DFT results

TaWN2 (space group Pmc21, #26), in the TaNbN2 lattice
functional: OFR2
density of states N(E) averaged over approximately E_F ± 0.2 eV: 0.599 states/eV per atom

LuRuIrGa2 (space group I-4m2, #119)
functional: DFT (PBEsol)
density of states N(E) averaged over approximately E_F ± 0.2 eV: 0.425 states/eV per atom
G_VRH: 21.32 GPa
Young's modulus (Voigt–Reuss–Hill average): 60.97 GPa
C11: 175.0 GPa
C12: 117.6 GPa
C13: 133.9 GPa

Sc2MoGa5 (space group I4mm, #107)
functional: HSE06 hybrid DFT
density of states N(E) averaged over approximately E_F ± 0.2 eV: 0.343 states/eV per atom

NbNi6Si (space group P-6m2, #187)
functional: DFT-LDA
density of states N(E) averaged over approximately E_F ± 0.2 eV: 0.404 states/eV per atom